Calculated properties

r2SCAN+rVV10 gives beta-ZrNCl an effective mass of electrons in the (001) plane of 0.54 mₑ.
r2SCAN predicts that tetragonal BaAg$_4$In$_2$ [I4/mcm] has a minimum Ag–Ag interatomic distance of 2.80 Å, a nearest-neighbour Ag–In distance of 2.87 Å and a nearest-neighbour Ba–Ag distance of 3.47 Å.